Compound	Space group	Theory	Remark	Top optical phonon [cm-1]
TlPbCsCl₆	P312	PET-OMAD-S (machine-learned potential)	without LO-TO splitting	232
CuScSSe	C2/m	PET-OMat-S (machine-learned potential)	without LO-TO splitting	306
La₆GeTe₃S₂	C2/m	SevenNet-l3i5 (machine-learned potential)	without LO-TO splitting	214
RhCo3Pt	R3m	MACE-MPA-0 (machine-learned potential)	without LO-TO splitting	237
Pd8As2P	C2/m	PET-MAD-S 1.6 (machine-learned potential)	without LO-TO splitting	278
AlFeCrHf	F4̄3m	PBEsol	without LO-TO splitting	321
Ga₃RuCa₂	P6₃/mmc	PBEsol	without LO-TO splitting	241
Pd5Au	C2/m	PET-OMat-S (machine-learned potential)	without LO-TO splitting	202
Ga₄Ti₂La	I4/mmm	PET-MAD-S 1.6 (machine-learned potential)	without LO-TO splitting	261
Co₂CsP₂	I4/mmm	MACE-MPA-0 (machine-learned potential)	without LO-TO splitting	306
PdScSi	P6̄m2	PBEsol	without LO-TO splitting	346
Rb2Cu2ZrS4	C2/m	SevenNet-l3i5 (machine-learned potential)	without LO-TO splitting	306